Ba2CrOsO6 (space group Fm-3m) was studied in DFT (PBE), where its V/N equals 12.8 Å3/atom. Within r²SCAN+rVV10, AgErTe2 (space group P3m1) is found to have an enthalpy of formation of -1.02 eV per atom. Within PBEsol+DMFT at 600 K with a fixed double counting, B27 iron monoboride is found to have a percentage of magnetic-ion-derived states at the poorer edge of the DMFT gap E_g, reported as 0 if E_g is zero or set by a wide band of 0.0 %. Within r2SCAN meta-GGA, NdTl (space group #221) is found to have a shear modulus of 19 GPa and a Young's modulus E of 51 GPa. Within r²SCAN+rVV10, AgScP2S6 (space group #163) is found to have a net magnetic moment μ of 0.00 μ_B/atom. Co5Fe4S8 (space group #216) was studied in DFT (PBE), where its max. atomic moment equals 1.28 μB, its J_s equals 0.00 T, its magnitude of the spin polarisation P at the Fermi energy equals 0.0 % and its lowest energy among non-FM spin configurations, referenced to FM equals -9 meV per magnetic atom. WMoO4 (space group #65) was studied in r²SCAN+U, where its theoretical E_g^dir equals 0.51 eV. Within r2SCAN meta-GGA, NiCrO3 (space group #148) is found to have a max. atomic moment of 1.70 μB and a J_s of 0.00 T. Within r²SCANh, LiNbO3-type magnesium metastannate is found to have a V/N of 11.0 Å3/atom. Bi3O4Cl (space group #123) was studied in DFT (PBE), where its enthalpy of formation equals -1.23 eV per atom. Within r²SCAN+U, iron sesquioxide (space group #1) is found to have a crystal density of 4.85 g cm⁻³. As measured, Fe2O3 (hematite, R-3c) has a density of 5200 kg/m³ (293 K). Ca2FeCdSn2 (space group P4/nmm) was studied in r2SCAN meta-GGA, where its crystal density equals 5.30 g cm⁻³, its decomposition energy ΔE_d (compound minus competing phases) equals 135 meV atom⁻¹, its cohesive energy of the solid equals 3.15 eV per atom and its density of states at the Fermi energy equals 0.13 per eV per atom.